First-principles data

1. ScInSb2 (Pc, #7): r²SCAN+rVV10 formation energy from the elements -0.61 eV atom⁻¹
2. W2NiC2 (Imm2): r2SCAN formation energy from the elements -0.06 eV atom⁻¹
3. WNi3P4 (Pca21, #29): r²SCAN+rVV10 formation energy from the elements -0.45 eV atom⁻¹
4. SnS3 (R-3m, #166): r²SCAN+rVV10 formation energy from the elements -0.30 eV atom⁻¹